Task: estimate the r2SCAN+rVV10 result for the short-circuited Ti/wz-ZnO/Ti heterostructure with all layers (0001)-oriented (8 cation planes thick, hcp Ti strained to fit the film, single domain, planes counted from the interface that the polarization points away from) (remark: not checked against measurements; an electrode reconstructed; an interface reacted).
Answer: out-of-plane polar cation–anion displacement in cation layer 7 0.71 Å and out-of-plane polar cation–anion displacement in cation layer 8 -2.66 Å

Task: estimate the r2SCAN+rVV10 result for a P-3m1 hexagonal La2O3 (0001) film, free-standing, 6 cation layers (indexed with a 3.9 × 3.9 × 6.1 Å unit cell, 2×2 lateral cell, unpassivated faces, 1 Y at La sites per 53 Å² cell, dopants in the innermost layers) (remark: not checked against measurements).
Answer: solution energy (taking up bixbyite Y2O3 and giving off hexagonal La2O3) 0.349 eV per Y and absolute change on doping in the vacuum-level difference between the two faces 0.12 eV

Q: What does r2SCAN meta-GGA give for a Zn atom (bonded to 3 O at 1.90 to 1.94 Å) in amorphous gallium zinc oxide with an atomic Ga:Zn ratio of 1:1 (pristine, quenched model 5) (remark: such values missed their lab check; a learned potential made the glass)?
A: The C_Q(⁶⁷Zn) is 49.3 MHz and the electric field gradient asymmetry parameter is 0.20.

Task: estimate the r2SCAN-D4/SMD//B3LYP-D4 result for the combined attack of H3PO4(aq) and H3O⁺(aq) that cleaves the Si–N bond in silicon nitride modeled as the cluster Si(NH2)F2-N(SiH3)2 (3 additional explicit water molecules, 1 M preassociated etchant, associative pathway) (remark: this method missed its lab check; the change with temperature is unreliable; probably overstates the barrier, as another protonated group would leave first; ωB97M-V's Si-N barriers are far below those from measured etch rates).
Answer: decadic logarithm of the Eyring–Polanyi rate per bond in s⁻¹ at 80 °C with the pre-formed etchant complex at 1 mol dm⁻³ 8.3 and decadic logarithm of the Eyring–Polanyi rate per bond in s⁻¹ at 160 °C with the pre-formed etchant complex at 1 mol dm⁻³ 8.3

Q: What does HSE06 on r2SCAN geometries give for an O atom (bonded to 2 Ga and 1 Zn; 3.76 Å from the defect) at interstitial H (charge -1; as a hydroxyl; nearest metals Ga at 2.4 Å, Ga at 2.6 Å, Zn at 2.6 Å, Ga at 2.7 Å and Zn at 2.9 Å) in amorphous Ga-Zn oxide (Ga:Zn = 5:1) (remark: such values missed their lab check; a learned potential made the glass; metals trap two of the electrons; includes a lasting rearrangement of the glass)?
A: The NQCC C_Q for ¹⁷O is 4.99 MHz.

Task: estimate the binary-encounter-Bethe (BEB) theory on G0W0 levels//ωB97X-D3(BJ) result for gaseous Te(SiMe3) (name: (trimethylsilyl)tellurium) (remark: not checked against measurements).
Answer: Maxwellian electron-impact ionization rate coefficient at Te = 2 eV 1.2e-15 m³/s, Maxwellian electron-impact ionization rate coefficient at Te = 3 eV 7.1e-15 m³/s, Maxwellian electron-impact ionization rate coefficient at Te = 5 eV 3.7e-14 m³/s and Maxwellian electron-impact ionization rate coefficient at Te = 10 eV 1.6e-13 m³/s

Task: estimate the r2SCAN meta-GGA result for a Ga vacancy near the interface of Al2O3 on GaN(0001) (3.4 Å into the GaN from interface 1, the Ga face, (0001), of GaN against Al2O3) (remark: one site in one model; shallow levels aren't counted; the defect moves or rebonds away from this site; includes a wider rearrangement of the stack).
Answer: most stable defect charge state with the Fermi energy at the valence-band maximum of GaN 3 e and lowest-energy charge state with the Fermi level at the GaN CBM -3 e

Q: What does DD-PBE0 give for Si self-diffusion along the Σ3 (111)[1-10] symmetric tilt grain boundary in diamond-cubic Si (Q = 0) (remark: not checked against measurements; a filled level lies in the conduction band, so the defect's own charge may not be the cell's; its electronic state is unsure)?
A: The Em of the Si self-interstitial along [1-10] is 0.41 eV and the Em of the Si self-interstitial along [11-2] is 0.41 eV.

Q: What does ωB97X-D3(BJ) give for the transition state of the gas-phase ligand exchange Mo(CH2CHCH2)Cp(CO)2 + TiCl4 → MoCpCl(CO)2 + Ti(CH2CHCH2)Cl3 (singlet path, step 1 of 2)?
A: The r(Mo–C) of the scissile bond is 2.38 Å, the Mayer bond order (MBO) of the Mo–C bond cleaved during the reaction is 1.13, the r(Ti–Cl) of the scissile bond is 2.35 Å, the Mayer bond order (MBO) of the Ti–Cl bond cleaved during the reaction is 0.76, the Mo–Cl separation for the bond created by the reaction is 2.83 Å and the Mayer bond order of the Mo–Cl bond formed in the reaction is 0.37.

Task: estimate the PBEsol with a finer k-mesh on r2SCAN+rVV10 geometries result for a short-circuited TaN(111)/Hf0.5Zr0.5O2(001)/TaN(111) capacitor with a polar Pca2_1 film and Ta-terminated electrodes (8 cation planes thick, ordered alloy, rock-salt TaN strained to fit the film, abrupt single-domain model, polarization counted from cubic fluorite, with 1/2 O removed and 1/2 F added for each outermost cation at its top interface) (remark: not checked against measurements; an electrode reconstructed).
Answer: Eup − E_down per unit area -0.28 J m-2

Task: estimate the DFT-LDA result for layered hexagonal AlN, held flat, with Zr substituted on 6.25% of cation sites and 2.08% of cation sites left vacant for charge compensation (epitaxial constraint: wurtzite-phase (0001), biaxial strain +3%, single quasirandom configuration, Al44Zr3N48) (remark: not checked against measurements).
Answer: ΔE vs. wurtzite film 108.6 meV per formula unit

Task: estimate the r2SCAN meta-GGA result for the Si_{Ga}–O_{As} pair in zincblende gallium arsenide (charge 0, Cs symmetry, local vibrational mode: the 2nd highest of 4, an asymmetric As-Si-As stretch).
Answer: proportion of the vibrational mode's kinetic energy localised on the silicon of the defect 0.82, KE(As)/KE(mode) for As at 2.38 Å from defect Si (higher ratio of 2 such atoms) 0.06, fraction of the mode's kinetic energy on an As atom 2.38 Å from the defect's Si (smaller fraction of 2 such atoms) 0.06, proportion of the vibrational mode's kinetic energy localised on the oxygen of the defect 0.04 and displacement angle θ relative to ⟨110⟩ (defect Si) 0 degrees